r2SCAN meta-GGA gives Ce3PS2 [Immm] a cell volume per atom of 25 A^3/atom.